Calculated properties

tetragonal Ni$_3$Ag$_3$Sn$_2$ (space group P4mm, No. 99), -2.4% biaxial strain in the (001) plane by DFT (r2SCAN) (remark: doubtful) -> strain energy per atom 1.094 meV per atom
triclinic KPH (space group P1, No. 1), +3% uniaxial strain along [100], other dimensions held by DFT (PBEsol) -> strain energy per atom 0.587 meV per atom, axial stress under uniaxial loading (tensile positive) 0.584 GPa
orthorhombic Ba$_2$Ru$_2$AsPF$_2$ (space group Imma, No. 74), +4.5% shear strain between [100] and [001] by PET-OMAD-S (machine-learned potential) -> strain energy per atom 4.879 meV per atom, τ 1.776 GPa
trigonal Zn$_3$STe$_2$ (space group P3m1, No. 156), +1% uniaxial strain along [1-100] by SevenNet-0+D3(BJ) (machine-learned potential) -> strain energy per atom 0.267 meV per atom, axial stress under uniaxial loading (tensile positive) 0.338 GPa
orthorhombic WIrO$_4$ (space group Cmmm, No. 65), +1% biaxial strain in the (100) plane, other dimensions held by PET-OMAD-S (machine-learned potential) -> strain energy per atom 4.306 meV per atom, mean in-plane normal stress in the tension-positive convention 6.076 GPa
tetragonal CrPt$_4$Ni$_3$ (space group I4/mmm, No. 139), -2.4% uniaxial strain along [001] by PET-OMat-S (machine-learned potential) -> strain energy per atom 3.691 meV per atom, axial stress under uniaxial loading (tensile positive) -3.526 GPa
tetragonal Zr$_6$In$_2$N (space group P4/mmm, No. 123), +1% uniaxial strain along [110] by PET-OMat-S (machine-learned potential) -> strain energy per atom 0.776 meV per atom, axial stress under uniaxial loading (tensile positive) 1.173 GPa
cubic ZrIr$_7$ (space group Fm$\bar{3}$m, No. 225), -2% uniaxial strain along [110] by GFN1-xTB (tight binding) -> strain energy per atom 5.665 meV per atom, axial stress under uniaxial loading (tensile positive) -5.853 GPa